amorphous In-Ga-O with In:Ga = 2:1, O atom (bonded to 3 In and 1 Ga; 2.61 Å from the defect) at an O vacancy holding one H (charge -1; as H on metal; the missing O was bonded to 1 In and 2 Ga; nearest metals Ga at 1.7 Å, Ga at 1.9 Å, In at 1.9 Å, In at 3.2 Å and In at 3.3 Å) | LAK on r2SCAN geometries (remark: such values missed their lab check; a learned potential made the glass; it may ionize in a larger cell; metals trap two of the electrons, and in HSE06 such forms are almost never as stable as charge +1) | ¹⁷O C_Q -3.05 MHz
amorphous In-Ga-Zn oxide (In:Ga:Zn = 1:3:6), O atom (bonded to 3 Zn; 3.64 Å from the defect) at an O vacancy holding one H (charge +1; as H on metal; the missing O was bonded to 1 Ga and 3 Zn; nearest metals Ga at 1.8 Å, Zn at 2.0 Å, Zn at 2.3 Å, Zn at 2.8 Å and Ga at 3.4 Å) | r2SCAN meta-GGA (remark: not checked against measurements; a learned potential made the glass; without the cell's charged background, about 0.2 eV higher per unit of positive charge; with the core hole its sign may differ) | initial-state chemical shift of the O 1s binding energy from its mean in the defect-free film -0.67 eV | initial-state O 1s core-level binding energy shift relative to the same atom in the defect-free structure 0.17 eV
clean (100) surface of TiN, surface Ti atom (bonded to 5 N, and to F of the adsorbate; 0.1 Å above the adsorbate-free surface's top heavy atom) beside reacted CF (split into C (on N and Ti) and F (on Ti)), at a coverage of 0.86/nm² | r2SCAN+rVV10 (remark: other products may be lower) | shortest Ti–N bond length 2.12 Å | maximum bond distance r_max(Ti–N) 2.27 Å | interatomic distance of the Ti-F bond (substrate to adsorbate) 1.81 Å
reaction Ru(EtCp)2* → Ru(cyclo[C(CH2CH3)CCHCHCH])(EtCp)* + H* on Ru(10-15) precovered with 11.8 H per nm², supercell area of 1.69 nm² | harmonic transition-state theory on RPBE//rev-vdW-DF2 (remark: may be too fast, as any rise to the separated fragments isn't counted) | log10(sr) at 300 °C, with sr the reactive sticking coefficient without blocking by the layer -27.4
TiC [Fm3̄m, no. 225], vacancy-mediated migration of Be, replacing carbon, with a carbon-site vacancy as its partner | r2SCAN meta-GGA (remark: not checked against measurements; activation energies built on it missed their lab check) | Em (3D) 2.32 eV | maximum saddle-point energy of the dopant-moving jumps, with the lowest dopant–vacancy pair as zero 1.19 eV
bulk MgCl2 [R-3m], etch reaction MgCl2(s) + 2 CH3SH(g) → Mg(SCH3)2(g) + 2 HCl(g) | RPBE//r2SCAN+rVV10 (remark: only r2SCAN+rVV10 has a lab check's verdict) | overall reaction energy per removed atom 3.23 eV
near-interfacial oxygen vacancy in the GeO₂/Ge(001) system, 0.6 Å into the amorphous GeO2 from interface 1, total charge 0, reaction: among the atoms of Ge-Ge + HCl, a step that breaks Ge-Ge and O-H and forms Ge-Cl, Ge-O, Ge-H and Ge-O | r2SCAN meta-GGA (remark: one path at one site in one model; a more direct path may be much lower; may include a change elsewhere in the stack; not checked against measurements) | energy of the transition state with respect to the neutral site plus free HCl 1.17 eV
low-cristobalite SiO₂(101) carrying 4.9 single (Q³) SiOH groups per 100 Å², reaction O-SiMe(NMe2)2* + NH3 → O-SiMe(NH2)(NMe2)* + HNMe2 (co-reactant's ligand exchange; following O-H* + SiMe(NMe2)3 → O-SiMe(NMe2)2* + HNMe2; the grafted Si is bonded to one O of the surface), cell area 1.63 nm² | HSE06-D3(BJ)//r2SCAN+rVV10 with a ωB97M-V cluster correction (remark: r2SCAN+rVV10 missed its lab check on barriers; a higher saddle may lie on the way; a lower path may exist) | intrinsic activation energy (adsorbed state to transition state) 1.85 eV | ΔE‡ relative to separated reactants 1.19 eV | reverse activation energy relative to the adsorbed products 1.52 eV
zincblende InP [F4̄3m, no. 216], C_P–C_P complex, charge +1, spin 1/2, about Cs symmetry, nucleus: In with 3 P at 2.56 to 2.63 Å and 1 In at 3.08 Å, 4.02 Å from the atom with the most spin | HSE06 hybrid DFT (remark: this charge is never the stable one; the isotropic part lacks core polarization) | indium-115 isotropic HFC constant 460 MHz | b(¹¹⁵In) (A∥ = a + 2b) 26.1 MHz
wurtzite GaN, Mg_Ga–Fᵢ complex, charge -1, spin 1/2, about Cs symmetry, nucleus: N with 4 Ga at 1.94 to 1.96 Å, 2.77 Å from the atom with the most spin | PBEsol on HSE06 geometries | isotropic hyperfine parameter A_iso of ¹⁴N 12.0 MHz | ¹⁴N anisotropic hyperfine constant b (A∥ = a + 2b) 4.77 MHz | ¹⁴N nuclear quadrupole coupling constant 0.15 MHz | N↑ − N↓ in the atom's Voronoi cell 0.092 electrons
gas-phase protolysis MoCp2Cl2 + N2H4 → Mo(NH2NH)Cp2Cl + HCl | transition-state theory with Eckart tunneling on ωB97M-V//ωB97X-D3(BJ) (remark: this method missed its lab check on rates) | log10 rate constant (cm3 molecule-1 s-1, 100 °C, high-P limit) -28.8 | log10 rate constant (cm3 molecule-1 s-1, 200 °C, high-P limit) -25.9 | log10 rate constant (cm3 molecule-1 s-1, 300 °C, high-P limit) -24.0 | log10 rate constant (cm3 molecule-1 s-1, 400 °C, high-P limit) -22.6
initially clean buckled-dimer Si(100)-p(2×2) with 10.2 Cl atoms added per nm², one impact of a neutral 25 eV Xe atom, 0° incidence, line of flight 1.55 Å from Cl located 0.7 Å under the top and 1.81 Å from Cl located 1.9 Å under the top, surface temperature 0 K, depths relative to the host's highest atom, below positive | r2SCAN molecular dynamics (remark: one trajectory, not a mean) | projectile kinetic energy Ek at time 1.3 fs 25.03 eV | projectile kinetic energy Ek at time 11.6 fs 24.97 eV | projectile kinetic energy Ek at time 22.3 fs 24.53 eV | projectile kinetic energy Ek at time 33.3 fs 22.67 eV | projectile kinetic energy Ek at time 44.9 fs 18.66 eV | projectile kinetic energy Ek at time 57.9 fs 15.22 eV
indium segregated at the Cu(111)∥N-terminated wz-AlN(0001̄) coincidence interface, interfacial solute density of one atom per 0.72 nm², 13:9 surface cells in coincidence at 13.9°, AlN side strained by -2.2% and -2.2% | r2SCAN meta-GGA (remark: not checked against measurements; an idealized interface, with no sites tried inside the AlN; the cell's two interfaces act on each other across the thin layer) | segregation energy at the most stable site, relative to a substitutional site in bulk Cu (negative = favorable segregation) -1.00 eV
gas-phase dissociation Pt(CO)2(NCMe)⁺ (rearranged) → Pt(CO)2⁺ + MeCN, NCMe: acetonitrile | ωB97M-V//ωB97X-D3(BJ) (remark: not checked against measurements) | ΔE_diss(0 K) 1.97 eV
InMe3 adsorbed on 4H-SiC(000-1), with one H on each top C atom, molecularly adsorbed at 1.02 per nm² | r2SCAN+rVV10 | deformation energy of the surface 0.01 eV | adsorbate strain energy (distortion/interaction analysis) 0.01 eV | interaction energy of the strained adsorbate and surface in the distortion/interaction analysis -0.53 eV | non-local van der Waals contribution to the adsorption energy -0.35 eV
interstitial Zn in amorphous MgSiO₃, charge state 0, averaged over the lowest-energy site in each cell | r2SCAN+rVV10 on r2SCAN geometries (remark: not checked against measurements; a learned potential made the glass) | solution energy with bulk zinc as the reference state 1.11 eV | E_sol (ref. free Zn atom) -0.58 eV